Computed values

crystal & case & method & remark & result \\
\hline
clean Si(111)-(2×2) adatom–rest-atom surface & surface Si atom (bonded to 3 Si, and to C of the adsorbate; 1.3 Å below the adsorbate-free surface's top heavy atom) beside reacted CO (inserted into a surface Si-Si bond), adsorbed at a surface density of 0.65 × 10¹⁴ per cm² & HSE06 ΔSCF on r2SCAN+rVV10 geometries & the real surface's full reconstruction is left out; other products may be lower & binding energy E_b of the silicon 2p3/2 level with respect to the vacuum level of the surface without adsorbates (calibrated to one measured line) 104.25 eV; Si 2p3/2 relative binding energy (substrate line set to zero) 0.15 eV \\
a-SiO₂ with F coverage of 4.1 nm⁻² & surface Si atom (bonded to 3 O and F, and to N of the adsorbate; 0.9 Å below the adsorbate-free surface's top heavy atom) beside intact adsorbed Mo(NtBu)2(NMe2)2, adsorbed at a surface density of 0.69 × 10¹⁴ per cm² & r2SCAN ΔSCF on r2SCAN+rVV10 geometries & its lab check passed, but had no case like this; one small patch, and a learned potential made the glass; the surface is metastable, as it has a lower form & binding energy E_b of the silicon 2p3/2 level with respect to the vacuum level of the surface without adsorbates (calibrated to one measured line) 109.20 eV; Si 2p3/2 relative binding energy (substrate line set to zero) -0.31 eV; Si 2p3/2 initial-state shift vs. the substrate line 0.08 eV; final-state contribution to the Si 2p3/2 core-level shift relative to the substrate peak -0.39 eV \\
clean β-Si₃N₄(0001) surface & surface Si atom (bonded to 3 N, and to F of the adsorbate; 0.4 Å below the adsorbate-free surface's top heavy atom) beside intact adsorbed CF4, adsorbed at a surface density of 0.67 × 10¹⁴ per cm² & HSE06 ΔSCF on r2SCAN+rVV10 geometries & its lab check passed, but had no case like this; the surface is metastable, as it has a lower form; at best metastable, as a reacted form is lower & binding energy E_b of the silicon 2p3/2 level with respect to the vacuum level of the surface without adsorbates (calibrated to one measured line) 107.69 eV; Si 2p3/2 relative binding energy (substrate line set to zero) 0.88 eV \\